Simulation summary

Compound, Symmetry, System, Theory, Remark, Result
SnGe2SiO8, P-1, "(001) biaxial strain, ε = +2%", PBEsol, -, longest distance from O to its first shell of neighbours 2.091 Å; strain normal to the (001) plane -1.305 %
ordered Ge0.75Si0.25O2, Immm, -, PBE, -, theoretical band gap 1.82 eV
calcite-type gallium borate, -, "(10-10) biaxial strain, ε = +2%", PET-MAD-S 1.6 (machine-learned potential), -, "energy relative to the unstrained cell 7.745 meV/atom; mean in-plane stress, positive in tension 6.894 GPa"
ordered In0.5Al0.5P, Cm, -, PBE, doubtful: it includes the strain energy of another functional's geometry, energy of formation -0.43 eV per atom